Calculated properties

BaIrRh2In4 (R-3m), +4.5% biaxial strain in the (11-20) plane by PET-OMAD-S (machine-learned potential) → strain energy 27.95 meV per atom, half-trace of the in-plane stress tensor (compression negative) 3.999 GPa
barium calcium titanium oxide BaCaTi2O6 (Pmm2, no. 25), +2.4% biaxial strain in the (100) plane, other dimensions held by MACE-MPA-0 (machine-learned potential) → strain energy 9.143 meV per atom, half-trace of the in-plane stress tensor (compression negative) 4.340 GPa
Ir3Fe3Cu2 intermetallic (Cmmm, no. 65), -2.4% biaxial strain in the (001) plane by HSE06 hybrid DFT (remark: doubtful) → strain energy 17.28 meV per atom, half-trace of the in-plane stress tensor (compression negative) -9.085 GPa
Co2Ni3Pd3 intermetallic (P2/m, no. 10), +2% uniaxial strain along [010] by SevenNet-l3i5 (machine-learned potential) → strain energy 2.280 meV per atom, stress along the uniaxial loading direction (positive for tension) 2.717 GPa
lithium cobalt nitride LiCoN (Pmn21, no. 31), +1.5% biaxial strain in the (010) plane by MACE-MPA-0 (machine-learned potential) → strain energy 1.449 meV per atom, half-trace of the in-plane stress tensor (compression negative) 1.587 GPa
MnCoGe (P63/mmc), -1.5% uniaxial strain along [11-20] by r2SCAN meta-GGA (remark: doubtful) → strain energy 1.882 meV per atom, stress along the uniaxial loading direction (positive for tension) -3.189 GPa
Mo2SSe3 (P3m1), +1.5% biaxial strain in the (0001) plane by rev-vdW-DF2 → strain energy 5.837 meV per atom, half-trace of the in-plane stress tensor (compression negative) 3.225 GPa
In2Sn7 intermetallic (P-31m, no. 162), +1% biaxial strain in the (0001) plane by r2SCAN meta-GGA (remark: doubtful) → strain energy 2.051 meV per atom
copper iron sulfide CuFeS2 (I-4, no. 82), +1.5% uniaxial strain along [001] by SevenNet-0 (machine-learned potential) → strain energy 0.368 meV per atom, stress along the uniaxial loading direction (positive for tension) 0.439 GPa
CoNiAl2 intermetallic (Pmma, no. 51), +2% biaxial strain in the (010) plane, other dimensions held by EAM (force field) → strain energy 10.87 meV per atom, half-trace of the in-plane stress tensor (compression negative) 7.514 GPa
Co10NiPtAl4 intermetallic (Imm2, no. 44), -4.5% uniaxial strain along [100] by SevenNet-0 (machine-learned potential) → strain energy 16.75 meV per atom, stress along the uniaxial loading direction (positive for tension) -11.15 GPa
TaCo2 (Fd-3m), -1.5% uniaxial strain along [111] by SevenNet-l3i5 (machine-learned potential) → strain energy 2.409 meV per atom, stress along the uniaxial loading direction (positive for tension) -4.104 GPa
CoPt7 intermetallic (I4/mmm, no. 139), +1.6% biaxial strain in the (001) plane, other dimensions held by SevenNet-0 (machine-learned potential) → strain energy 11.10 meV per atom, half-trace of the in-plane stress tensor (compression negative) 7.059 GPa
Al3BNP3 (Cm), -1% biaxial strain in the (010) plane by PET-MAD-S 1.6 (machine-learned potential) → strain energy 2.339 meV per atom, half-trace of the in-plane stress tensor (compression negative) -2.450 GPa
Fe2PtNi3 intermetallic (P4/mmm, no. 123), -0.8% biaxial strain in the (001) plane by PET-OMat-S (machine-learned potential) → strain energy 1.097 meV per atom, half-trace of the in-plane stress tensor (compression negative) -1.860 GPa
Mg2SnSe4 (Fd-3m), +1.6% biaxial strain in the (001) plane, other dimensions held by DFT (PBEsol) → strain energy 4.382 meV per atom, half-trace of the in-plane stress tensor (compression negative) 1.826 GPa
RhCu3 intermetallic (I4/mmm, no. 139), +3.6% shear strain between [100] and [001] by SevenNet-0 (machine-learned potential) → strain energy 4.205 meV per atom, shearing stress 2.924 GPa
Al4Se4TeS (Pmm2, no. 25), +3% biaxial strain in the (100) plane by DFT (PBEsol) → strain energy 8.597 meV per atom, half-trace of the in-plane stress tensor (compression negative) 1.674 GPa
Ti3Co2PtSi3 (Cm), +3% uniaxial strain along [001], other dimensions held by CHGNet 0.3.0 (machine-learned potential) → strain energy 8.035 meV per atom, stress along the uniaxial loading direction (positive for tension) 5.470 GPa
NbSe2Cl2, nanosheet, +2% uniaxial strain in its plane, at right angles to a shortest lattice vector, other dimensions held by DFT (PBEsol) → strain energy 2.688 meV per atom, uniaxial stress (tension positive) 1.198 N/m
orthorhombic BeSiN2 (Pna21, no. 33), -2.4% uniaxial strain along [010], other dimensions held by PET-OMAD-S (machine-learned potential) → strain energy 7.007 meV per atom, stress along the uniaxial loading direction (positive for tension) -11.49 GPa
CrFe5Al2 intermetallic (I4/mmm, no. 139), +2.4% uniaxial strain along [001] by PET-OMat-S (machine-learned potential) → strain energy 2.854 meV per atom, stress along the uniaxial loading direction (positive for tension) 2.978 GPa
LuNiIn2 intermetallic (Cmcm, no. 63), +1.2% biaxial strain in the (001) plane by PET-MAD-S 1.6 (machine-learned potential) → strain energy 1.600 meV per atom, half-trace of the in-plane stress tensor (compression negative) 1.087 GPa
HfZr3Sb2P2 (P3m1), -1.5% biaxial strain in the (10-10) plane, other dimensions held by PET-OMAD-S (machine-learned potential) → strain energy 8.312 meV per atom, half-trace of the in-plane stress tensor (compression negative) -4.476 GPa
GdHgGa intermetallic (P63/mmc, no. 194), +1% uniaxial strain along [1-100] by PET-OMat-S (machine-learned potential) → strain energy 0.670 meV per atom, stress along the uniaxial loading direction (positive for tension) 0.801 GPa
TlGaSSe (P63mc, no. 186), +3.6% uniaxial strain along [11-20], other dimensions held by rev-vdW-DF2 → strain energy 6.110 meV per atom, stress along the uniaxial loading direction (positive for tension) 2.100 GPa
SnPbGe4Si10 (Amm2, no. 38), +1.5% biaxial strain in the (010) plane by DFT (PBEsol) → strain energy 5.137 meV per atom, half-trace of the in-plane stress tensor (compression negative) 2.465 GPa
iron gallium oxide FeGaO4 (I41md, no. 109), -1.6% biaxial strain in the (001) plane by r2SCAN meta-GGA (remark: doubtful) → strain energy 5.863 meV per atom
beryllium oxide BeO (P42/mnm, no. 136), -3% uniaxial strain along [100] by MACE-MPA-0 (machine-learned potential) → strain energy 5.986 meV per atom, stress along the uniaxial loading direction (positive for tension) -8.945 GPa
Bi2TeO6 (Cmce), -3% biaxial strain in the (100) plane, other dimensions held by GAM → strain energy 23.48 meV per atom, half-trace of the in-plane stress tensor (compression negative) -8.857 GPa
In7NAs6 (R3m, no. 160), +0.8% biaxial strain in the (0001) plane by MACE-MPA-0 (machine-learned potential) → strain energy 1.174 meV per atom, half-trace of the in-plane stress tensor (compression negative) 0.843 GPa
SiSn (P63mc, no. 186), +1% biaxial strain in the (0001) plane by r2SCAN meta-GGA → strain energy 2.570 meV per atom, half-trace of the in-plane stress tensor (compression negative) 1.500 GPa